Simulation summary

- amorphous oxide with a metal composition of In:Ga:Zn = 3:1:2, In atom (bonded to 5 O; 3.51 Å from the defect) at interstitial H (charge -1; as H on metal; nearest metals In at 1.7 Å, Zn at 2.4 Å, Zn at 2.4 Å, Zn at 2.5 Å and In at 2.8 Å): HSE06 on r²SCAN geometries (remark: such values missed their lab check, which had only other elements; a learned potential made the glass; usually not the lowest form at this charge) QCC C_Q for In-115 259 MHz
- low quartz (silicon dioxide), Bi substitutional on Si: DD-RSH-CAM closest bismuth–oxygen distance, charge state +1 1.91 Å, Bi displacement from the ideal lattice site, charge state +1 0.11 Å, closest bismuth–oxygen distance, charge state 0 2.01 Å, Bi displacement from the ideal lattice site, charge state 0 0.40 Å, closest bismuth–oxygen distance, charge state -1 2.07 Å, Bi displacement from the ideal lattice site, charge state -1 0.78 Å
- abstraction TiCl4(g) + H(g) → TiCl3(g) + HCl(g): PBE0-D3(BJ)//ωB97X-D3(BJ) (remark: the same calculation in ωB97M-V missed its lab check on transition metals' reaction enthalpies) ΔH of reaction at 298 K -58.0 kJ/mol
- gas-phase ion-pair formation e⁻ + triaz → CH3CHNNNCH(CH3)2⁺ + CH3⁻ + e⁻, parent molecule: the neutral radical of the 1,3-diisopropyltriazenido ligand: ωB97M-V//ωB97X-D3(BJ) (remark: not checked against measurements) reaction threshold energy from thermochemistry at 0 K 9.18 eV
- low-density a-InGaZnO4 (ρ = 5.24 g/cm³), Zn atom (bonded to 4 O at 1.91 to 2.06 Å), no defects, quench #4: HSE06 on r²SCAN geometries (remark: such values missed their lab check; a learned potential made the glass) ⁶⁷Zn quadrupole coupling C_Q (eQV_zz/h) 21.6 MHz
- NiAl (nickel monoaluminide) (Pm-3m, No. 221), Ru dissolved, chemical potentials bounded by the elemental phases or spontaneous vacancy formation, competing compounds not considered: r²SCAN (remark: this method missed its lab check) equilibrium activation energy Q for diffusion via Ni vacancies in the Ni-rich limit, measured from its lowest-energy site 4.59 eV, activation energy for Ni-vacancy-mediated diffusion at equilibrium under Al-rich conditions, referenced to the most stable site 3.54 eV
- cleavage of the Si–Si bond in the Si cluster model Si(SiH3)2(OH)-SiH3 by aqueous H2F3⁻, 3 additional explicit water molecules, 1 M etchant, associative mechanism: r²SCAN-D4/SMD//B3LYP-D4 (remark: this method missed its lab check; in ωB97M-V/SMD it lies below a neighboring minimum, so is no barrier from that side) Gibbs free energy at 25 °C of the 3rd activated complex (Si-F bond making plus 5 hydrogen transfers) minus that of the isolated reactants 53.4 kJ/mol
- amorphous In-Ga-Zn oxide (In:Ga:Zn = 5:1:3), O atom (bonded to 2 In and 2 Zn at 2.02 to 2.13 Å), defect-free, quenched sample 3: LAK on r²SCAN geometries (remark: such values missed their lab check; a learned potential made the glass) nuclear quadrupole coupling constant C_Q of ¹⁷O -2.32 MHz
- clean Mo(110), reaction Mo(NtBu)2(NMe2)2 → Mo(NtBu)(NMe2)2* + NtBu* (Mo(NtBu)2(NMe2)2 = bis(tert-butylimido)bis(dimethylamido)molybdenum) at a full inhibitor layer of aniline (bound by aniline → C6H6N* + ½ H2; 2.6 per nm²), less one molecule per cell,, 10 Pa gas pressure, 1.54 nm² cell: transition-state theory on r²SCAN+rVV10 (remark: not checked against measurements; with estimated vibrations) log10 of the pre-exponential factor for the reaction from the adsorbed state in s⁻¹ at 250 °C 9.5, log k (base 10, k in s⁻¹) for the surface reaction from the adsorbed state at 250 °C -4.6
- Ta substituting for Ti at the (011) twin boundary in C54 TiSi2, one solute atom per 1.13 nm², with a the shortest axis and c the longest: r²SCAN (remark: not checked against measurements) change in ideal work of separation per segregant atom, Rice-Wang thermodynamic model, segregant at its most favourable site on either fracture surface (negative if embrittling) -0.05 eV, ΔW_sep per unit area with the solute on its preferred fracture surface, at the most stable site -0.01 J m⁻², ΔE_seg,surf vs substitutional site in bulk TiSi2, most stable site on either fracture surface, negative if bound 0.02 eV
- SiC (4H polytype, (0001) surface, one H bound to each top Si), reaction Mo(CO)6 → Mo(CO)5* + CO, surface cell area 0.98 nm²: ωB97M-V//r²SCAN+rVV10 (remark: r2SCAN+rVV10 missed its lab check on barriers; on the hexagonally stacked one of this polytype's two terraces; the saddle may be that of another motion) activation energy E_a referenced to the adsorbed state 1.41 eV, transition-state energy relative to the separated reactants 1.05 eV
- diamond-cubic germanium (Fd-3m, No. 227), complex of a C substitutional and an Al substitutional, at the measured lattice, charge -1, atom: C with 1 Al at 2.06 Å and 3 Ge at 2.08 Å, part of the defect: PBEsol ΔSCF on r²SCAN geometries (remark: such values missed their lab check; one k-point can split like atoms by about 0.3 eV; less sure, as charge may have moved towards the hole) C 1s core-level shift with respect to C_Ge in the 0 charge state -0.64 eV
- gas-phase reaction AlMe2Cl(SMe2) → AlMe2Cl + Me2S: PBE0-D3(BJ) interatomic distance from aluminum to the sulfur atom of the leaving ligand in the reactant 2.463 Å, total Wiberg-Mayer bond index to the leaving ligand 0.48, relaxed force constant (1/compliance constant) of the scissile bond 67 N/m, net Bader charge on the leaving group in the reactant 0.03 e, electronic dissociation energy to unrelaxed fragments 122 kJ/mol
- wurtzite gallium(III) nitride (P63mc, No. 186), Ge substitutional on Ga, charge-state-specific ground-state geometry: HSE06 (remark: not checked against measurements) change in defect formation energy at -1.5% volumetric strain under hydrostatic deformation, charge state +1, Fermi level at the VBM -17 meV, change in defect formation energy at +1.5% volumetric strain under hydrostatic deformation, charge state +1, Fermi level at the VBM 17 meV, ΔE_form (-2% biaxial strain, (001) plane, q = +1, E_F at VBM) 33 meV, ΔE_form (+2% biaxial strain, (001) plane, q = +1, E_F at VBM) 114 meV, formation energy relative to the unstrained crystal at -1% strain under [100] uniaxial stress, charge +1, Fermi energy at the valence band edge 42 meV, formation energy relative to the unstrained crystal at +1% strain under [100] uniaxial stress, charge +1, Fermi energy at the valence band edge 32 meV
- [TiO(OH)4]2- in aqueous media, distorted square-pyramidal geometry, singlet state: ωB97M-V/SMD//B3LYP-D4 with no outer waters IAO charge on Ti 1.40 e, IAO charge per coordinated OH group (avg.) -0.62 e, net charge on the oxo O atom from IAO population analysis -0.92 e, max q_IAO(H) 0.368 e
- diamond cubic silicon, complex of a Pt substitutional and a C substitutional, charge -1, spin 1/2, about Cs symmetry, nucleus: Pt with 1 C at 2.19 Å and 3 Si at 2.34 to 2.40 Å, part of the defect and with the most spin: HSE06 (remark: transition-metal guests' couplings missed their lab check; much of the isotropic part may be the PAW potential's error; the orbital term is left out, and may be large) smallest-magnitude principal value of the ¹⁹⁵Pt hyperfine tensor 205 MHz, intermediate-magnitude principal value of the ¹⁹⁵Pt hyperfine tensor -492 MHz, platinum-195 hyperfine interaction principal value of largest magnitude -578 MHz, core-polarization part of the isotropic ¹⁹⁵Pt hyperfine coupling -212 MHz
- reaction AlI* → Al* + I* on the Al/Sc-terminated Al3Sc(111) surface: rev-vdW-DF2 (remark: this method missed its lab check) forward activation barrier from the adsorbed reactant 0.03 eV, E_TS − E(gas-phase reactant) -2.09 eV
- beta-gallium(III) oxide (C2/m, No. 12), N substitutional on O, threefold-coordinated O site with two tetrahedral Ga neighbors, -1 charge state, free-carrier scattering neglected, defect concentration 1×10²⁰ cm⁻³: r²SCAN + T-matrix and Boltzmann transport (remark: this method missed its lab check on dopants that give free carriers; the defect's scattering is probably a little low) mean phonon relaxation rate due to defect scattering at 1.5 THz 0.21 ns⁻¹, mean phonon relaxation rate due to defect scattering at 2 THz 1.0 ns⁻¹, mean phonon relaxation rate due to defect scattering at 3 THz 3.6 ns⁻¹, mean phonon relaxation rate due to defect scattering at 4 THz 18 ns⁻¹, mean phonon relaxation rate due to defect scattering at 6 THz 31 ns⁻¹
- wurtzite AlN (P63mc), interstitial Cl, charge +1, no free-carrier scattering, 1e20 defects/cm³, averaged over directions: PBEsol (partly with r²SCAN force constants) + T-matrix and Boltzmann transport (remark: the same calculation in r2SCAN missed its lab check on dopants that give free carriers; the defect's scattering is probably a little low) lattice thermal conductivity reduction at 300 K 60 %, Δ(1/κ) at 300 K 4.7 m K/kW
- cristobalite-like germanium diselenide (I-42d, No. 122), Ti substitutional on Ge: DD-RSH-CAM (remark: less sure for a partly filled d or f shell; this method missed its lab check) charge-state transition level (0/-) referenced to the VBM 1.48 eV, charge-state transition level (0/-) under the CBM 1.39 eV
- Ir (Fm-3m), jump of one host Ir atom into a neighboring Ir vacancy, 2.72 Å jump with fractional vector 0, 0.5, 0.5: r²SCAN + a wind-force scattering model (remark: this method missed its lab check; the calculated sign isn't robust; its sign is often wrong in transition metals) K (= Z*_w·ρ, j ∥ jump direction, negative along the electron flow) 18 uOhm cm
- zinc blende AlN with Sc on 66.7% of the cation sites, stress-free, one quasi-random Sc32Al16N48 cell: r²SCAN (remark: not checked against measurements) energy relative to the rock salt phase 285.3 meV per formula unit
- amorphous oxide of In and Zn in the atomic ratio 1:3, O atom (neighbours Zn at 1.92 Å (which has 3 O), Zn at 2.05 Å (4 O), Zn at 2.06 Å (4 O), In at 2.18 Å (5 O); 2.78 Å from the defect) at an O vacancy (charge +2; the missing O was bonded to 4 Zn; nearest metals Zn at 2.4 Å, Zn at 2.5 Å, Zn at 2.5 Å, Zn at 2.6 Å and Zn at 2.8 Å): LAK on r²SCAN geometries (remark: such values missed their lab check; a learned potential made the glass) nuclear quadrupole coupling constant C_Q of ¹⁷O -2.09 MHz, quadrupolar asymmetry 0.40
- amorphous oxide of In and Ga in the atomic ratio 1:1, O atom (bonded to 3 In; 2.68 Å from the defect) at an O vacancy holding one H (charge -1; as H on metal; the missing O was bonded to 2 In and 1 Ga; nearest metals In at 1.8 Å, In at 2.1 Å, Ga at 2.1 Å, In at 3.7 Å and Ga at 3.7 Å): r²SCAN (remark: such values missed their lab check; a learned potential made the glass; metals trap two of the electrons, and in HSE06 such forms are almost never as stable as charge +1) nuclear quadrupole coupling constant C_Q of ¹⁷O 4.14 MHz, quadrupolar asymmetry 0.33
- dissociation of adsorbed CH2CCH into adsorbed CH2CC and H on Cu(111): harmonic transition-state theory on r²SCAN+rVV10//rev-vdW-DF2 (remark: the same calculation in rev-vdW-DF2 missed its lab check on barriers) log10 of the forward rate constant in s⁻¹ at 200 °C -0.5, log10 of the forward rate constant in s⁻¹ at 300 °C 1.9, log10 of the forward rate constant in s⁻¹ at 400 °C 3.6, 300 °C reverse rate constant per site at unit coverages, log10(k/s⁻¹) 3.9
- dissociation of adsorbed CH3CHC(O)CHC into adsorbed CH3CC(O)CHC and H on Ru(0001): r²SCAN+rVV10//rev-vdW-DF2 (remark: the same calculation in rev-vdW-DF2 missed its lab check) forward activation barrier from the adsorbed reactant 0.78 eV
- amorphous Si2N2O with 1.7 NH2, 3.4 OH and 3.4 NH per nm², reaction N-H* + Hf(NMe2)4 → N-Hf(NMe2)3* + HNMe2 (Hf(NMe2)4 = tetrakis(dimethylamido)hafnium), 1.18 nm² cell: optB88-vdW//r²SCAN+rVV10 (remark: r2SCAN+rVV10 missed its lab check on barriers; crowded by its periodic images; its edge-sharing tetrahedra may be unusually reactive; one patch of a glass that a learned potential made; the adsorbed molecule has a nearly broken bond; the saddle may be that of another motion; the slab has a lower form) activation energy E_a referenced to the adsorbed state 0.24 eV
- the reaction SiH3Cl* → SiH2Cl* + H* on Co/Si-terminated CoSi2(110): harmonic transition-state theory on rev-vdW-DF2 (remark: this method missed its lab check on barriers; it probably has a faster way to split; the saddle is mainly another motion than the bond's breaking) log10 of the forward rate constant in s⁻¹ at 200 °C 11.6, log10 of the forward rate constant in s⁻¹ at 300 °C 11.6, log10 of the forward rate constant in s⁻¹ at 400 °C 11.7, 300 °C reverse rate constant per site at unit coverages, log10(k/s⁻¹) 4.5, log10 of the reactive sticking probability at 300 °C -0.5
- hydroxylated monoclinic HfO2(-111) surface (2.3 terminal OH/nm², 2.3 bridging OH/nm²), adsorbed product of the step OH* + aniline → NHPh* + H2O, at a coverage of 0.76/nm²: r²SCAN on r²SCAN+rVV10 geometries (remark: the product may have lower forms) change in the vacuum energy level from the adsorbate-free to the adsorbate-covered surface -0.20 eV
- an O vacancy holding one H in amorphous Ga-Zn oxide (Ga:Zn = 2:1): r²SCAN (remark: a learned potential made the glass; not checked against measurements; the RPA puts such levels lower in energy; some of its traps are shallow in r2SCAN, and may ionise in a larger cell) spread (1σ) of the +1/-1 defect transition level over sites 0.26 eV, std. dev. of ε(+1/-1) across sites, each charge state taken after any hop to lower energy 0.24 eV
- rutile germania (P42/mnm, No. 136), N substitutional on O, charge +2, spin 1/2, about C1 symmetry, nucleus: Ge with 5 O at 1.76 to 2.18 Å and 1 N at 1.86 Å, 1.86 Å from the atom with the most spin: DD-PBE0 on HSE06 geometries (remark: this charge is never the stable one; the isotropic part lacks core polarization) ⁷³Ge isotropic HF parameter a 15.1 MHz, ⁷³Ge axial hyperfine parameter b (defined by A∥ = a + 2b) 0.15 MHz
- a-Ta2O5 (4.7 OH/nm²), reaction C3H9Si* + H2O → C3H10OSi + H* at a full inhibitor layer of (dimethylamino)trimethylsilane (bound by SiMe3(NMe2) + H* → SiC3H9* + C2H7N; 3.9 per nm²), surface cell area 1.27 nm²: rev-vdW-DF2//r²SCAN+rVV10 (remark: r2SCAN+rVV10 missed its lab check on layers' densities and losses; one patch of a glass that a learned potential made; the slab has a lower form) E(adsorbed products) − E(separated reactants) -0.27 eV, ΔE, separated reactants → separated products 0.55 eV, desorption energy of the gaseous by-product 0.82 eV